Calculated properties

Na2LiSbSe4 [I-4]; DFT-r2SCAN (remark: doubtful: it relaxed to a cell whose proportions differ from the given one's by over 8%); calculated smallest direct gap 1.861 eV
Cd3Dy [I4/mmm, No. 139]; v2-sregTM; density of states within about 0.4 eV of the Fermi level 0.932 states/eV per atom
FeO6Sc3 [Cmc21, No. 36], NSP calculation; DFT-r2SCAN; lattice constant a 8.260 Å; lattice constant b 10.32 Å; lattice constant c 5.157 Å; density 4.331 g/cm³; mean distance to the nearest neighbour 1.943 Å
LuNb2ScSi2 [Ima2, No. 46]; DFT-PBEsol; volume 18.6 Å³/atom